Simulation summary

r2SCAN on r2SCAN+rVV10 geometries predicts that an F atom (in C5HF6O2; bonded to C, and to Hf of the surface) of reacted hexafluoroacetylacetone (enol) (split into C5HF6O2 (on Hf and O) and H (on O)) on bare monoclinic HfO2(001) (coverage 0.95 per nm²) (remark: the surface is metastable, as it has a lower form; other products may be lower) has a Bader atomic charge q(F) in the electronic ground state of -0.68 e, a Bader atomic charge q(F) in the core-hole final state, hole charge counted of 0.02 e and a change in adsorbate Bader electron population from the ground state to the core-hole state (overestimates electron transfer) of 0.14.